DFT results

Crystal & Symmetry & Functional & Remark & Result \\
\hline
LaTmSc$_2$O$_6$ & Pmc2$_1$, no. 26 & DFT-r2SCAN & - & ΔE vs. competing phases 36 meV per atom \\
Mn$_2$PtO$_6$ & Pnnm, no. 58 & r2SCAN+U & - & ΔE vs. competing phases 6 meV per atom \\
AgHgZnInSeS$_3$ & P1, no. 1 & DFT-r2SCAN & - & ΔE vs. competing phases 32 meV per atom \\
Dy$_2$Pd$_2$Pb & P4/mbm, no. 127 & DFT-r2SCAN & - & ΔE vs. competing phases -42 meV per atom; total density of states (TDOS) at E$_F$ 0.51 per eV per atom \\
BaInBrF & Cmcm & DFT-r2SCAN & - & ΔE vs. competing phases 73 meV per atom \\
ordered PtSe$_{0.5}$S$_{0.5}$ & P4$_2$/mcm, no. 132 & r2SCAN+rVV10 & with spin-orbit coupling & ΔE vs. competing phases 42 meV per atom \\
SrCaMg4BiSb3 & P3m1 & DFT-r2SCAN & - & ΔE vs. competing phases 2 meV per atom \\
CuSbTe$_2$ (copper antimony ditelluride) & P3m1, no. 156 & r2SCAN+rVV10 & with spin-orbit coupling & ΔE vs. competing phases 42 meV per atom \\